Al$_{6}$PAs$_{2}$Sb$_{3}$ (Cm) was studied in GW (G0W0 from r2SCAN), where its theoretical E$_{g}$^dir equals 1.592 eV.